First-principles data

the Al(CH3)3F adsorbate on the Al/Ru-terminated RuAl(110) facet was studied in rev-vdW-DF2 (remark: a bond is so stretched that an adsorbate may be little more than its pieces; some starts fell apart, so it may be short-lived), where its shortest bond from adsorbate Al to surface Ru equals 2.69 Å, its shortest bond from adsorbate Al to surface Al equals 2.79 Å, its shortest bond from adsorbate C to surface Ru equals 2.23 Å, its shortest bond from adsorbate H to surface Ru equals 1.83 Å, its shortest bond from adsorbate F to surface Al equals 1.93 Å and its longest Al-C bond length within the adsorbate equals 2.00 Å. Al(CH3)3 on CH3-precovered Ru(10-15) (7.4 CH3/nm²) (1.35 nm² cell) was studied in rev-vdW-DF2 (remark: a bond is so stretched that an adsorbate may be little more than its pieces; the layer rearranges into a higher form than its reference, and a lower one may exist; an adsorbed state may be short-lived), where its shortest bond from adsorbate Al to surface Ru equals 2.54 Å, its shortest bond from adsorbate C to surface Ru equals 2.17 Å and its longest Al-C bond length within the adsorbate equals 2.36 Å.